Crystal & Symmetry & Theory & Remark & CBM effective mass [mₑ] \\
\hline
ordered Cd$_{0.25}$Hg$_{0.375}$Zn$_{0.375}$S & No. 156 & r2SCAN+rVV10 & - & 0.12 \\
CsScMnCl$_6$ & No. 149 & PBEsol & doubtful & 5.72 \\
TlPbTeCl & No. 160 & r2SCAN & - & 0.22 \\
AgAuIn$_2$Te$_4$ & No. 42 & LDA & - & 0.19 \\
ordered K$_{0.5}$Li$_{0.5}$BeP & No. 164 & mBEEF & - & 0.60 \\
ordered Rb$_{0.5}$K$_{0.5}$ZnF$_3$ & No. 225 & WC & - & 0.43 \\
ordered Cd$_{0.5}$Hg$_{0.25}$Zn$_{0.25}$Se$_{0.25}$S$_{0.75}$ & No. 25 & r2SCAN & - & 0.11 \\
Mg$_2$VI$_6$ & No. 162 & r2SCAN+D3(BJ)-ATM & - & 1.66 \\
ordered In$_{0.125}$Ga$_{0.5}$Al$_{0.375}$As & No. 160 & PBEsol & - & 0.04 \\
TlMgAlCl$_6$ & No. 149 & r2SCAN+SOC & - & 1.05 \\
ordered Al$_{0.5}$Ga$_{0.5}$P$_{0.5}$Sb$_{0.5}$ & No. 26 & HSE06 & - & 0.19 \\
Ti$_3$S$_2$O$_4$ & No. 12 & TM & doubtful & 1.97 \\